{"compound": "LiPb11Cd4Te16", "space_group": "Cm", "method": "PBEsol", "lattice constant a [Å]": 8.905, "lattice constant b [Å]": 17.89, "lattice constant c [Å]": 13.32}
{"compound": "Al3PAs2", "space_group": "Pm", "system": "neutral P_Al center (site 3 of 6), supercell size: 48 atoms, reference: pure elements", "method": "HSE06", "defect formation energy [eV]": 3.31}
{"compound": "SrSiO3 (strontium metasilicate)", "space_group": "Pm-3m", "system": "Ca_Sr center, 1-in-8 replacement", "method": "PBEsol", "substitution energy [eV]": -0.28}
{"compound": "ScV2", "space_group": "I4/mmm", "method": "r2SCAN", "density of states within about 0.2 eV of the Fermi level [states/eV per atom]": 0.853, "mean Fermi velocity [10⁵ m/s]": 3.010}
{"compound": "Mg7PTe8", "space_group": "Cm", "system": "pair in the far arrangement", "method": "r2SCAN", "interaction energy of the pair (negative for attraction) [eV]": -0.079}
{"compound": "Zr4NbN5", "space_group": "R-3m", "system": "neutral V_N center (site 3 of 3), 30 atoms/cell", "method": "r2SCAN", "mean outward shift of the defect site's first shell of neighbours [Å]": 0.058, "largest shift of a host atom [Å]": 0.063}
{"compound": "Zn4SSe2Te", "space_group": "R3m", "system": "O substituting for S, 1 in 4", "method": "DD-r2SCANH", "calculated widest gap near the Fermi level [eV]": 0.921, "calculated gap between filled and empty levels [eV]": 0.921}
{"compound": "TiAgAl2", "space_group": "P4mm", "system": "neutral V_Al center (next to 4 Ag and 8 Al), 32 atoms/cell", "method": "HISS", "density of states within about 0.4 eV of the Fermi level [states/eV per atom]": 0.414}
{"compound": "BeAs2", "space_group": "P21/c", "method": "mTASK", "calculated band gap [eV]": 1.50}
{"compound": "Co4Cu", "space_group": "I4/m", "system": "(110) slab, film thickness 11.7 Å", "method": "r2SCAN+rVV10", "density of states within about 0.2 eV of the Fermi level [states/eV per atom]": 0.782, "spin polarisation near the Fermi level [%]": -63.89, "largest spin moment on one atom [μB]": 2.146}
{"compound": "Hf3Ti2TaN6", "space_group": "C2/m", "system": "(010) slab, film thickness 14.0 Å", "method": "PBEsol", "density of states within about 0.2 eV of the Fermi level [states/eV per atom]": 0.427}
{"compound": "A15 Ta3Sn", "system": "Cu_Ta center, 1-in-24 replacement", "method": "HSEsol", "density of states within about 0.4 eV of the Fermi level [states/eV per atom]": 0.618}